Simulation summary

La2Au2CuPt3 (Cm) was studied in DFT (r2SCAN), where its mass per unit volume equals 13.37 g/cc, its mean nearest-neighbor separation equals 2.711 Å, its a-axis length equals 10.83 Å, its cell length b equals 4.348 Å, its c-axis length equals 6.963 Å and its conventional unit cell angle β equals 90.64 °. Cd5STe2Se2 (Cm) was studied in DFT (r2SCAN), where its mass per unit volume equals 6.773 g/cc, its mean nearest-neighbor separation equals 2.783 Å, its a-axis length equals 13.74 Å, its cell length b equals 4.088 Å, its c-axis length equals 10.11 Å and its conventional unit cell angle β equals 119.6 °. Ta8Cd2C4AsP (Imm2) was studied in DFT (r2SCAN), where its mass per unit volume equals 12.82 g/cc, its mean nearest-neighbor separation equals 2.342 Å, its a-axis length equals 3.242 Å, its cell length b equals 25.99 Å, its c-axis length equals 5.615 Å and its average distance from As to its 6 nearest neighbors equals 2.597 Å. TaV2Ir3Rh3Co3 (P-1) was studied in DFT (r2SCAN), where its mass per unit volume equals 14.27 g/cc, its mean nearest-neighbor separation equals 2.594 Å, its a-axis length equals 5.253 Å, its cell length b equals 5.265 Å, its c-axis length equals 6.468 Å and its average distance from V to its 12 nearest neighbors equals 2.633 Å. NaLiMn2Cl6 (R3) was studied in DFT (PBEsol), where its mass per unit volume equals 2.761 g/cc, its mean nearest-neighbor separation equals 2.503 Å, its a-axis length equals 6.426 Å, its c-axis length equals 17.79 Å, its average distance from Na to its 6 nearest neighbors equals 2.766 Å and its average distance from Li to its 6 nearest neighbors equals 2.608 Å. Within DFT (PBEsol), La2SeSO2 (Cmc21) is found to have a mass per unit volume of 5.962 g/cc, a mean nearest-neighbor separation of 2.327 Å, an a-axis length of 13.32 Å, a cell length b of 5.936 Å, a c-axis length of 5.927 Å and an average S nearest-neighbor distance of 2.263 Å. ZrTiNbSb (I4/mmm) was studied in DFT (r2SCAN), where its mass per unit volume equals 7.467 g/cc, its mean nearest-neighbor separation equals 2.953 Å, its a-axis length equals 5.067 Å, its c-axis length equals 12.25 Å, its average distance from Ti to its 10 nearest neighbors equals 2.981 Å and its average distance from Zr to its 10 nearest neighbors equals 2.982 Å. KNa3OBr2 (Immm) was studied in DFT (PBEsol), where its mass per unit volume equals 2.752 g/cc, its mean nearest-neighbor separation equals 2.472 Å, its a-axis length equals 4.510 Å, its cell length b equals 5.106 Å, its c-axis length equals 14.88 Å and its average K nearest-neighbor distance equals 2.553 Å. Hf9Ti3Ga4N2 (I4mm) was studied in DFT (r2SCAN), where its mass per unit volume equals 10.98 g/cc, its mean nearest-neighbor separation equals 2.492 Å, its a-axis length equals 6.184 Å, its c-axis length equals 16.27 Å, its average Ti nearest-neighbor distance equals 2.116 Å and its average Hf nearest-neighbor distance equals 2.489 Å. Within r²SCAN+D3(BJ), Hf2Zr2Se3STe4 (Cm) is found to have a mass per unit volume of 6.617 g/cc, a mean nearest-neighbor separation of 2.751 Å, an a-axis length of 26.66 Å, a cell length b of 3.846 Å, a c-axis length of 6.669 Å and a conventional unit cell angle β of 104.5 °. Within DFT (r2SCAN), Mo2MnV2Co (C2/m) is found to have a mass per unit volume of 8.712 g/cc, a mean nearest-neighbor separation of 2.490 Å, an a-axis length of 8.119 Å, a cell length b of 4.768 Å, a c-axis length of 4.945 Å and a conventional unit cell angle β of 125.7 °. Within DFT (r2SCAN), Ba3Ta2TiO9 (P-3m1) is found to have a mass per unit volume of 7.942 g/cc, a mean nearest-neighbor separation of 2.185 Å, an a-axis length of 5.751 Å, a c-axis length of 7.049 Å, an average distance from Ti to its 6 nearest neighbors of 2.048 Å and an average distance from Ta to its 6 nearest neighbors of 2.027 Å.